First-principles data

With HSE06 ΔSCF on r2SCAN+rVV10 geometries, we obtain for a C atom (bonded to 3 H and In; one of 2 alike) of intact adsorbed InMe2(OiPr) on low-cristobalite SiO2 (101) facet terminated by single silanols at 4.9/nm² (adsorbate coverage of 0.61 per nm²) (remark: not checked against measurements; at best metastable, as a reacted form is lower) a core-level C 1s binding-energy shift (relative to C bonded to 3 H and In in gaseous InMe2(OiPr)) of -0.48 eV. With HSE06 on r2SCAN geometries, we obtain for a Ga atom (bonded to 4 O; 3.17 Å from the defect) at interstitial H (charge -1; as H on metal; nearest metals Ga at 1.7 Å, Ga at 1.9 Å, Ga at 2.8 Å, Ga at 3.2 Å and Ga at 3.3 Å) in Ga2O3 in the amorphous state (remark: such values missed their lab check; a learned potential made the glass; usually not the lowest form at this charge) a ⁷¹Ga C_Q of 20.6 MHz. With r2SCAN+rVV10//rev-vdW-DF2, we obtain for CH3 adsorbed on Ir(111) precovered with 2.5 Me-amd per nm² (1.61 nm² cell, Me-amd: N,N'-dimethylacetamidinate) (remark: the same calculation in rev-vdW-DF2 missed its lab check on clean surfaces; the clean surface's cell may differ in width) a change in adsorbate binding energy from the clean surface (positive = weakened, negative = strengthened) of 0.05 eV. With r2SCAN meta-GGA, we obtain for the point defect Mn_i in orthorhombic Ta2Bi2SrO9 in Cmc2_1 a Bader charge of the Mn atom in charge state +7 of 2.02 e, a Bader charge of the Mn atom in charge state +6 of 2.02 e, a Bader charge of the Mn atom in charge state +5 of 1.97 e, a Bader charge of the Mn atom in charge state +4 of 1.88 e, a Bader charge of the Mn atom in charge state +3 of 1.71 e and a Bader charge of the Mn atom in charge state +2 of 1.56 e. Calculations on the point defect Zn_Hf in ZrHfO4 in Pc (M_tot = 1 μ_B at q = -1, M_tot = 0 μ_B at q = -2) with DD-r2SCAN (remark: one charge is never the lowest (negative U); the carrier changes its orbital on the way; the host also self-traps holes; from an extrapolated curve; such barriers missed their lab check, and real ones can be far lower) yield a classical barrier to hole trapping by the defect in charge state -2, from configuration-coordinate curves of 0.00 eV. With r2SCAN+rVV10, we obtain for Cs adatom on a free-standing 1T-TiS2 monolayer with a nearest-neighbour S divacancy across the layer, one vacancy in the top and one in the bottom face (relaxed adsorption geometry) (remark: the spin state depends on the k-mesh) a Hirshfeld spin moment of Cs of 0.01 μB and a net spin moment of 4.99 μB. With PW6B95-D3(BJ)//ωB97X-D3(BJ), we obtain for WCl5F + HF → WCl4F2 + HCl (gas-phase protonolysis) (remark: the same calculation in ωB97M-V missed its lab check on activation energies) an activation enthalpy at 298 K relative to the separated reactants on the singlet surface of 74.2 kJ mol⁻¹. With ωB97X-D3(BJ), we obtain for the reactant-complex minimum on the gas-phase potential energy surface for the protolysis NbF5 + CH3C(O)OH → Nb(CH3C(O)O)F4 + HF (S = 0) an entropy difference ΔS vs. free reactants (298 K, 1 bar) of -163.7 J/(mol K) and a sum of Hirshfeld charges on the atoms of the first reactant of -0.20 e. With r2SCAN ΔSCF on r2SCAN+rVV10 geometries, we obtain for a surface Mo atom (bonded to 10 Mo, and to O of the adsorbate; 1.2 Å below the adsorbate-free surface's top heavy atom) beside reacted BuPO3H2 (split into C4H10O3P (on Mo) and H (on O)) on Mo(110) surface with a 1/2 ML (2×1) oxygen overlayer in threefold sites (adsorbate coverage of 0.55 per nm²) (remark: its lab check passed, but had no case like this; other products may be lower) an EB(Mo 3d5/2) (EF = 0, calibrated to one experimental line) of 227.76 eV, a Mo 3d5/2 binding energy shift relative to the substrate peak of -0.13 eV, an initial-state contribution to the substrate-referenced molybdenum 3d5/2 binding-energy shift of -0.01 eV and a final-state term of ΔEB(Mo 3d5/2) relative to the substrate peak of -0.12 eV. With PBEsol (partly with r2SCAN force constants) + T-matrix and Boltzmann transport, we obtain for interstitial Si in BN in F-43m (charge +2, no free-carrier scattering, 1e20 defects/cm³) (remark: the same calculation in r2SCAN missed its lab check on dopants that give free carriers; the defect's scattering is probably a little low; from a small supercell, whose images affect the defect strongly) an average phonon-defect scattering rate at 3 THz of 7.8 ns⁻¹, an average phonon-defect scattering rate at 4 THz of 87 ns⁻¹, an average phonon-defect scattering rate at 6 THz of 290 ns⁻¹, an average phonon-defect scattering rate at 8 THz of 190 ns⁻¹, an average phonon-defect scattering rate at 12 THz of 320 ns⁻¹ and an average phonon-defect scattering rate at 16 THz of 230 ns⁻¹. Calculations on the reaction Si-H + NH3 → Si-NH2 + H2 of one molecule with one Si-H bond in silicon-rich amorphous SiN:H containing 13 at.% hydrogen (modeled as Si52N56H16) (at one 1.48 Å bond picked as typical, with the attacked Si bonded to H at 1.48, N at 1.75, N at 1.76 and Si at 2.25 Å, and the leaving H to 1 Si, in the product) with r2SCAN+rVV10 (remark: the glass is a bond-switching model) yield an internuclear distance r between the attacked silicon and the nitrogen of the attacking molecule of 1.73 Å. Calculations on a C atom (in C9H24N3Zr; bonded to 3 H and C; one of 3 alike) of the adsorbed product of the step O-H* + Zr(NEtMe)4 → O-Zr(NEtMe)3* + HNEtMe on hydroxylated α-Al2O3(0001), with 15.3 bridging OH per nm² (coverage 0.73 per nm²) with r2SCAN+rVV10 (remark: the product may have lower forms) yield a minimum C–H bond length of 1.09 Å, a maximum C–H bond length of 1.10 Å, a r(C-C) of 1.53 Å and a height relative to the topmost heavy atom of the surface before adsorption of 3.2 Å. With r2SCAN ΔSCF on HSE06 geometries, we obtain for a C atom (bonded to 1 H at 1.08 Å and 3 Si at 1.89 to 2.13 Å; 3.1 Å from the defect's centre; 0.5 Å into the amorphous SiO2 from the interface at the Si face (0001) of 4H-SiC) at interstitial H (charge -1; 0.6 Å into the amorphous SiO2 from the interface at the Si face (0001) of 4H-SiC) in a stack of SiO2 on the polar faces of 4H-SiC (remark: atoms' shifts narrowly missed their lab check; one small model of the interface; atoms move off their sites) a C 1s BE shift vs. the same atom without the defect of -1.79 eV. Calculations on an O atom (bonded to 1 Hf at 2.06 Å and 2 In at 2.08 to 2.12 Å; 2.6 Å from the defect's centre; 0.5 Å into the amorphous HfO2 from the interface) at an O vacancy with added F (charge +1; 2.3 Å into the amorphous HfO2 from the interface) in a stack of all-amorphous HfO2-on-In2O3 stack with r2SCAN ΔSCF on HSE06 geometries (remark: atoms' shifts narrowly missed their lab check; one small model of the interface; includes this model's interface dipole) yield an O 1s CLS vs. mean BE inside defect-free a-In2O3 of 0.63 eV. Calculations on the third transition state in the aqueous cleavage of the Si-N bond of Si(OH)3-N(SiH3)2 (a cluster model of silicon nitride) by H2O2 (keeping its O-O bond) (3 further explicit waters, etchant at 1 mol/L, associative path; at this point: Si-N breaks) with B3LYP-D4/C-PCM yield a Si–N(leaving group) distance of 2.382 Å and a magnitude of the imaginary vibrational frequency of 191 cm⁻¹. With r2SCAN+rVV10, we obtain for the etch step (*Si)(*SiF)SiF2 + F(g) → (*Si)SiF3 + *SiF• (F• breaking the Si-Si chain bond; once the site has reacted with 1 F2) on F-Si(110) surface with each top Si atom singly terminated (computational cell spanning 1.25 nm² in the surface plane) a post-reaction outward dipole of the simulation cell minus that of the pre-reaction surface (any gas-phase product excluded) of 0.04 e Å. With r2SCAN+rVV10, we obtain for a single W adatom on Cu(111) with Ag in a quarter of its top layer (remark: the added element's arrangement is assumed) a shortest adatom–Cu bond length at the global-minimum site of 2.51 Å, a height h at the preferred adsorption site, above the top atom of the clean surface of 1.56 Å, a QTAIM (Bader) charge at the minimum-energy site of 0.27 e and an absolute Hirshfeld spin moment of the adatom at its most stable site of 3.64 μB. Calculations on the H_i–Ca_Hf center in monoclinic HfO2 (global-minimum configuration found for each charge state) with r2SCAN meta-GGA (remark: not checked against measurements) yield a min eig(Pij), elastic dipole tensor, q = -1, EF − E_VBM = 0 (positive for expansion) of 6.4 eV, an intermediate principal value of the force dipole tensor (elastic dipole, positive for dilation of the crystal) in the -1 charge state, EF at the valence band top of 8.3 eV and a largest elastic dipole eigenvalue at charge -1, Fermi energy at the valence-band maximum (positive if the lattice expands) of 17.1 eV. Calculations on the point defect As_N in monoclinic Al7GaN8 in Cm (ordered alloy, Wyckoff position 2a, neighbors: 3 Al + 1 Ga, mean distance 1.91 Å, optimal growth conditions for incorporation on this site, element-referenced chemical potentials As: -0.9 eV, N: -1.3 eV) with r2SCAN with HSE06 band edges (remark: an unsure finite-size correction; not checked against measurements) yield a formation energy E_f of the defect with charge +5 for a Fermi level at the top of the valence band of 3.68 eV. With CCSD(T)//ωB97X-D3(BJ), we obtain for the gas-phase reaction Al(CH3CH(CH3)O)(CH3)2 + O → Al(CH3CH(CH2)O)(CH3)2 + OH, an abstraction an enthalpy change from reactants to products at 298 K of 5.0 kJ mol⁻¹. Calculations on O at 15.8 atoms per nm² sandwiched by CsCl-type IrAl(110) on either side (written bottom/top, parallel close-packed rows) with PBEsol + Landauer transport (remark: the same calculation in r2SCAN missed its lab check on sharp joins of pure metals; an idealized interface; a lower structure may exist) yield a resistance–area product (RA) of 118 fΩ m², a mean electron reflection probability of 97.4 % and a Landauer conductance per unit area of 0.008243 ×10¹⁵ S/m². Calculations on dissolved Pd in Ni3Si in Pm-3m (rich limits set by the pure elements or spontaneous vacancies, ignoring other compounds) with PBEsol on r2SCAN geometries (remark: the same calculation in r2SCAN missed its lab check; this route is in doubt) yield an equilibrium activation energy for diffusion by the Ni vacancy mechanism, relative to its most stable site (Ni-rich limit) of 2.75 eV and an equilibrium activation energy for diffusion by the Ni vacancy mechanism, relative to its most stable site (Si-rich limit) of 2.04 eV. With r2SCAN+rVV10//rev-vdW-DF2, we obtain for dissociation of adsorbed Cu(CF3C(O)CC(CF3)O) into adsorbed Cu and adsorbed CF3C(O)CC(CF3)O on Al/Cu-terminated θ-CuAl2(101) (remark: this method puts whole depositions too far uphill) a reaction energy E_rxn, non-interacting separate adsorbates of -0.25 eV. With r2SCAN meta-GGA, we obtain for the H_i–H_i center in zinc-blende CdTe (charge 0, D2d symmetry, local vibrational mode: the 2nd highest of 5, mainly a rattling of the whole H2 molecule, 2-fold degenerate) a mode frequency (harmonic) of 480 cm⁻¹, a harmonic vibrational frequency (64-site supercell, single k-point) of 491 cm⁻¹ and a harmonic vibrational frequency of the doubly deuterated defect (both H → D) of 341 cm⁻¹. With r2SCAN meta-GGA, we obtain for interstitial Mg in amorphous NbN (initially placed in the largest voids and relaxed, averaged over sites) (remark: this method missed its lab check; a learned potential made the glass; the glass settled further at some sites; single hops understate the barrier to diffusion) a migration barrier of the lowest-energy single hop, relative to its starting site of 1.51 eV. With r2SCAN+rVV10, we obtain for HF-adsorbed β-Si3N4(0001) (4.0 HF per nm², starting termination 6.0 F and 6.0 NH per nm²) (simulation cell with a 1.50 nm² cross-section parallel to the surface) (remark: a rebuilt layer, which a real surface needn't reach) a lowest unoccupied state in the upper half of the slab, referenced to the vacuum level of -0.83 eV. Calculations on Co in P63/mmc (under a constant hydrostatic tension of 2 GPa, in tension along [0001], other stresses relaxed, stress and strain counted from the hydrostatic state) with DFT (PBEsol) yield a total magnetic moment of the 2-atom cell at a tensile strain of 0% of 3.16 μB, a total magnetic moment of the 2-atom cell at a tensile strain of 1% of 3.17 μB, a total magnetic moment of the 2-atom cell at a tensile strain of 2.5% of 3.19 μB, a total magnetic moment of the 2-atom cell at a tensile strain of 5% of 3.24 μB, a total magnetic moment of the 2-atom cell at a tensile strain of 7.5% of 3.28 μB and a total magnetic moment of the 2-atom cell at a tensile strain of 10% of 3.31 μB. With r2SCAN meta-GGA, we obtain for sulfur diffusing interstitially in cubic AlRh in Pm-3m (S surrounded by 4 Al and 2 Rh at the rate-determining saddle point for three-dimensional diffusion) (remark: rough, from a coarse k-mesh) a relaxation volume of 26.0 Å³. With r2SCAN+rVV10, we obtain for a C atom (in C8H20N2Si; bonded to 3 H and C; one of 4 alike) of reacted SiH2(NEt2)2 (split into C8H20N2Si (on O and Ru) and 2 × H (on Ru)) on Ru(0001) with a quarter monolayer of atomic oxygen adsorbed at hcp hollows in a (2×2) arrangement (adsorbate coverage of 0.57 per nm²) (remark: other products may be lower) a r(C-H) of 1.09 Å, a r(C-C) of 1.52 Å and a height relative to the topmost heavy atom of the surface before adsorption of 3.7 Å. Calculations on an In atom (neighbours O at 2.09, 2.09 and 2.18 Å; H at 2.00 Å; nearest metal In at 2.98 Å; 1.88 Å from the defect) with the most spin in its sphere at an O vacancy holding one H (charge 0; as H on metal; the missing O was bonded to 4 In; nearest metals In at 1.9 Å, In at 2.0 Å, In at 2.5 Å, In at 2.9 Å and In at 4.1 Å) in amorphous In-Ga-Zn-O (In:Ga:Zn = 10:1:1) with HSE06 on r2SCAN geometries (remark: not checked against measurements; a learned potential made the glass; it may ionize in a larger cell; this method's Ga and In couplings were 30 to 70% too small in two measured radicals; the isotropic part lacks core polarization; this form is never the stable one in HSE06) yield an a_iso(¹¹⁵In) of 1806 MHz, a ¹¹⁵In hyperfine coupling tensor principal component (smallest in magnitude) of 1728 MHz, an intermediate-magnitude principal value of the ¹¹⁵In hyperfine tensor of 1739 MHz and a strongest principal hyperfine coupling to the indium-115 nucleus of 1951 MHz. With PBE0-D3(BJ)/SMD//B3LYP-D4 with no outer waters, we obtain for the aqueous conversion of [La(C2H4NO2)(OH)(H2O)7]⁺ (tricapped trigonal prismatic, singlet, ligand bound by 1 carboxyl O) to [La(C2H4NO2)(OH)(H2O)3]⁺ (octahedral, singlet, ligand bound by 1 amine N and 1 carboxyl O) (balanced by liquid water; ligand, in any protonation state: glycinate) (remark: not checked against measurements) a ΔG⦵ at 25 °C of -14.0 kJ mol⁻¹. Calculations on the point defect Ir_Zn in zincite (ZnO) (charge +1, spin 1, about Cs symmetry, nucleus: Ir with 5 O at 2.01 to 2.14 Å, part of the defect and with the most spin) with HSE06 hybrid DFT (remark: transition-metal guests' couplings missed their lab check; the orbital term is left out, and may be large; the isotropic part lacks core polarization; in a test radical the isotropic part was over 25% off the all-electron value) yield an anisotropic ¹⁹³Ir hyperfine constant b (A∥ = a + 2b) of -21.9 MHz.